Computed values

| compound | symmetry | method | result |
|---|---|---|---|
| Ga$_{16}$Co$_{15}$Mo$_{16}$ | I$\bar{4}$3m | r²SCAN | D$_{calc}$ 8.53 g/cc; signed distance to the hull of all other phases (positive above) 155 meV/atom; cohesive energy (E$_{coh}$) 4.41 eV atom⁻¹; DOS at E$_{F}$ 0.32 per eV per atom |
| Sr$_{2}$OSe | Pmmn | HSE06 | theoretical band-gap energy 3.21 eV |